Computed values

Al(110)/Rb2Se(110) interface, lattice match 3
functional: r2SCAN+rVV10
minimum distance across the interface d_min: 2.47 Å
interface dipole potential step ΔV: 2.22 eV

Si0.125Ge0.875/In0.375Al0.5Ga0.125As0.25P0.75 on Ge(110)
functional: HSE06 with spin–orbit coupling
valence band offset ΔE_v (positive if lower in In0.375Al0.5Ga0.125As0.25P0.75): 1.09 eV
calculated energy gap of Si0.125Ge0.875: 0.767 eV
calculated energy gap of In0.375Al0.5Ga0.125As0.25P0.75: 2.06 eV

ZnSb2O6(100)/BaSnO3(100) heterojunction
functional: r2SCAN+rVV10 with HSE06 band edges
valence band offset ΔE_v (positive if lower in BaSnO3): -1.07 eV
conduction band offset ΔE_c (positive if lower in BaSnO3): -0.845 eV

Li2AcPd3 [P6/mmm]
functional: DFT-r2SCAN
ρ: 8.71 g/cm³
decomposition energy ΔE_d (compound minus competing phases): -14 meV/atom
crystal binding energy relative to isolated atoms: 3.77 eV/atom
total DOS at the Fermi energy: 0.41 per eV per atom

Ag(110)/BaTe2(112) interface
functional: r2SCAN+rVV10
remark: this method failed a lab check: work of separation
work of interfacial separation: 1.03 J m-2

Ac(110)/P2O5(100) interface
functional: r2SCAN+rVV10
minimum distance across the interface d_min: 2.35 Å
interface dipole potential step ΔV: -2.41 eV

Cu23Ag17(010) [P1]
functional: DFT-r2SCAN
surface formation energy: 1.1 J m-2

C2/c Pd5B2(201) on R-3m Ba3As2O8(01-12)
functional: r2SCAN+rVV10 with HSE06 band edges
remark: this method failed a lab check: a barrier's change between two metals on one substrate
electron barrier height: 2.15 eV
hole barrier height: 4.12 eV

CaS(100)/TiCoSb(110) heterojunction, lattice match 3
functional: r2SCAN+rVV10 with HSE06 band edges
valence band offset ΔE_v (positive if lower in TiCoSb): -1.92 eV
conduction band offset ΔE_c (positive if lower in TiCoSb): 0.0750 eV

Al(111)/B4C(010) interface
functional: r2SCAN+rVV10
remark: this method failed a lab check: work of separation
work of interfacial separation: 3.25 J m-2

Cmcm YGe3(010) on Pm-3m BaNbO3(110)
functional: r2SCAN+rVV10
work of interfacial separation: 1.61 J m-2
minimum distance across the interface d_min: 2.14 Å
Φ(YGe3) − Φ(BaNbO3): -0.420 eV

Zr(10-10)/MgO(100) interface, lattice match 2
functional: r2SCAN+rVV10
minimum distance across the interface d_min: 2.28 Å
interface dipole potential step ΔV: 2.19 eV

Ir(111) bonded to thortveitite-type Y2Si2O7(110)
functional: r2SCAN+rVV10
equilibrium interface separation d_eq: 2.20 Å

Cu(100)/cubic LaAlO3(100) interface
functional: r2SCAN+rVV10
remark: this method failed a lab check: work of separation
work of interfacial separation: 1.32 J m-2

BeTe(110)/tetragonal BaTiO3(110) interface, lattice match 3
functional: r2SCAN+rVV10
work of interfacial separation: 1.09 J m-2
minimum distance across the interface d_min: 1.53 Å
interface dipole potential step ΔV: 1.56 eV

GaAs(111)B/Ag2BaSnS4(010) interface
functional: r2SCAN+rVV10
work of interfacial separation: 0.501 J m-2
minimum distance across the interface d_min: 2.21 Å
interface dipole potential step ΔV: -0.360 eV

F-43m CdS(110) on Pnnm RuSb2(010)
functional: r2SCAN+rVV10
work of interfacial separation: 0.953 J m-2
minimum distance across the interface d_min: 2.59 Å
interface dipole potential step ΔV: 0.195 eV

hexagonal CdSe(11-20)/MgTe(10-10) interface
functional: r2SCAN+rVV10
work of interfacial separation: 0.457 J m-2
minimum distance across the interface d_min: 2.56 Å
interface dipole potential step ΔV: -0.191 eV

HfSe2/MoTeS vdW heterojunction
functional: r2SCAN+rVV10 with HSE06 band edges
conduction band offset ΔE_c (positive if lower in MoTeS): -0.0152 eV

LiCu4 [I4/m], (310) surface
functional: DFT-r2SCAN
WF: 4.0 eV

Ba3P4(010)/SrBi2Ta2O9(100) interface
functional: r2SCAN+rVV10
work of interfacial separation: 1.06 J m-2
minimum distance across the interface d_min: 2.49 Å
interface dipole potential step ΔV: -1.05 eV

As solute in Cu
functional: DFT-r2SCAN
change in stacking fault energy per unit solute concentration: -7.83 mJ/m² per at.%
stacking fault energy of the pure metal: 51.1 mJ/m²
excess volume per solute atom: 5.12 Å3

hexagonal YSi2(10-10)/NaRhO2(10-14) interface, lattice match 2
functional: r2SCAN+rVV10
remark: this method failed a lab check: work of separation
work of interfacial separation: 1.98 J m-2

cubic SrZrO3(110)/BaSnF6(01-12) interface
functional: r2SCAN+rVV10
work of interfacial separation: 1.33 J m-2
minimum distance across the interface d_min: 1.94 Å
interface dipole potential step ΔV: 0.269 eV

Sn(100)/hexagonal NbN(10-11) interface, lattice match 3
functional: r2SCAN+rVV10
work of interfacial separation: 2.69 J m-2
minimum distance across the interface d_min: 2.86 Å
Φ(Sn) − Φ(NbN): 0.523 eV

Ibam SiSe2(010) on Pm-3m KMnF3(100)
functional: r2SCAN+rVV10
work of interfacial separation: 0.324 J m-2
minimum distance across the interface d_min: 2.83 Å
interface dipole potential step ΔV: -0.648 eV

LaSF(001)/GaP(100) heterojunction, lattice match 2
functional: r2SCAN+rVV10 with HSE06 band edges
valence band offset ΔE_v (positive if lower in GaP): -2.07 eV
conduction band offset ΔE_c (positive if lower in GaP): -1.93 eV

Ga3PO7(11-20)/KI(100) interface
functional: r2SCAN+rVV10
work of interfacial separation: 0.681 J m-2
minimum distance across the interface d_min: 2.49 Å
interface dipole potential step ΔV: 2.64 eV

Fm-3m Pd(100) on R-3m Ca2PI(10-14)
functional: r2SCAN+rVV10 with HSE06 band edges
remark: this method failed a lab check: a barrier's change between two metals on one substrate
electron barrier height: 0.819 eV
hole barrier height: 1.51 eV

In(110)/ScAs(100) interface, lattice match 2
functional: r2SCAN+rVV10
work of interfacial separation: 0.888 J m-2
minimum distance across the interface d_min: 2.82 Å
Φ(In) − Φ(ScAs): -0.296 eV

Mg2InSbO6 [R3], partner: Ag(001), face: (1 0 0)
functional: r2SCAN+rVV10
r2SCAN+rVV10 work of adhesion W_ad with Ag(001): 1.40 J m-2
wetting ratio W_ad/2γ with Ag(001) (r²SCAN+rVV10): 0.55

film of tetragonal YSi2(001) on CaMg2Sb2(0001), lattice match 2
functional: r2SCAN+rVV10 with HSE06 band edges
remark: this method failed a lab check: a barrier's change between two metals on one substrate
electron barrier height: 1.08 eV
hole barrier height: 0.0963 eV